Computed values

Compound; System; Theory; Remark; Result
surface reaction SiCl2N(CH3)2_ads → SiClN(CH3)2_ads + Cl_ads on tetragonal MoSi2(110) terminated by both Mo and Si atoms; -; harmonic transition-state theory on RPBE//rev-vdW-DF2; no saddle was found on the path; "decadic logarithm of the forward rate coefficient in s⁻¹ at 200 °C 13.0; decadic logarithm of the forward rate coefficient in s⁻¹ at 300 °C 13.1; decadic logarithm of the forward rate coefficient in s⁻¹ at 400 °C 13.1; log10 of the reverse rate coefficient in s⁻¹ per surface site at 300 °C, for unit coverages of the reacting species 10.0"
polar orthorhombic (Pca21) Hf0.5Zr0.5O2 with Mg on 6.25% of the cation sites and W on 6.25% of the cation sites; stress-free, one quasi-random Hf14Zr14Mg2W2O64 cell, lowest unconstrained path found for polarization reversal in 32 formula units; r2SCAN+rVV10; -; "V_TS per cation 33.62 Å3; computed VBM–CBM gap (at the transition state) 3.20 eV"
Ge(100)-2×1 surface saturated with H–Ge–Ge–OH dimers, all oriented the same way within a row; "F atom (in F2N; bonded to N; one of 2 alike) of reacted NF3 (split into F2N (on Ge) and F (on Ge)), 0.78 nm⁻² coverage"; r2SCAN ΔSCF on r2SCAN+rVV10 geometries; "not checked against measurements; other products may be lower"; ΔBE_initial(F 1s) vs. F bonded to N in NF3(g) -1.10 eV
amorphous indium gallium zinc oxide with an atomic ratio of In:Ga:Zn = 2:1:3; "Zn atom (bonded to 4 O; 3.39 Å from the defect) at interstitial H (charge -1; as H on metal; nearest metals Zn at 1.7 Å, In at 1.9 Å, Zn at 2.9 Å, Zn at 3.4 Å and Ga at 3.5 Å)"; HSE06 on r2SCAN geometries; "such values missed their lab check; a learned potential made the glass; usually not the lowest form at this charge; includes a lasting rearrangement of the glass; the sign means little, as η is near 1"; C_Q(⁶⁷Zn) -25.1 MHz